Simulation summary

h-BN (P63/mmc), Al on B's site next to Al on B's site, at the measured lattice, charge +1, spin 1/2, about C2 symmetry, nucleus: B with 3 N at 1.43 to 1.45 Å, 3.7 Å from the atom with the most spin, mean of 2 alike by PBEsol on HSE06 geometries → isotropic ¹¹B hyperfine coupling constant 0.58 MHz, ¹¹B anisotropic hyperfine constant b (A∥ = a + 2b) 0.62 MHz, nuclear quadrupole coupling constant of ¹¹B 3.48 MHz, spin-up minus spin-down electron count in the atom's Voronoi cell 0.001 electrons